Simulation summary

Calculations on cubic C(111)/rhombohedral BaSnF6(11-20) with r2SCAN+rVV10 yield a work of separation of 0.33 J/m², a shortest distance across of 2.76 Å and an interface dipole of -0.35 eV. Calculations on PbFI on MoSTe with r2SCAN+rVV10 yield a binding energy of 12.99 meV/Å², a spacing of 3.919 Å and an interface dipole of -0.028 eV. With r²SCAN, we obtain for N_As or N_P at the In0.5Al0.5As/InP(001) interface (1.43×10¹⁴ per cm²) a segregation energy (from the interior of InP) of -0.32 eV, a segregation energy (from the interior of In0.5Al0.5As) of 0.23 eV, a partition energy (inside In0.5Al0.5As less inside InP) of -0.54 eV and a shift of the band offsets (In0.5Al0.5As less InP) of -0.01 eV. Calculations on Tl(0001) on top of rutile-type TiO2(100) with r2SCAN+rVV10 yield a spacing of 2.51 Å. Calculations on orthorhombic ScAlN2(110) [wurtzite (10-10)]/cubic Lu2Ti2O7(110) with r2SCAN+rVV10 with HSE06 band edges yield a valence offset (film less substrate) of 1.99 eV and a conduction offset (film less substrate) of 1.92 eV. With r²SCAN, we obtain for the TiCu/AlP(001) interface an interface energy of -0.07 J/m². Calculations on largely disordered CdNi on amorphous ZrO2 with 4.5 O/nm² between them with r²SCAN (remark: a learned potential made the glass) yield a work function of the parted electrode of 4.877 eV. With r2SCAN+rVV10, we obtain for CoAl(110) on top of Hf-terminated SrHfO3(010) a spacing of 1.49 Å. Calculations on the crystalline ScZrN2/HfO2 interface, with 4.5 O/nm² at the interface with r²SCAN (remark: a learned potential made the glass) yield a work function of the parted electrode of 5.295 eV. Calculations on the CrNi/HfSiO4 interface with r²SCAN (remark: a learned potential made the glass) yield a work function of the parted electrode of 4.319 eV and a unrelaxed work of separation of 1.288 J/m². With r2SCAN+rVV10 with HSE06 band edges, we obtain for the β-Mo2N(001)/cubic CaO(100) contact (remark: this method failed a lab check: a barrier's change between two metals on one substrate) an electron barrier of 1.49 eV and a hole barrier of 3.82 eV. Calculations on Ag(001) on top of PbF2(111) with r2SCAN+rVV10 yield a spacing of 2.38 Å.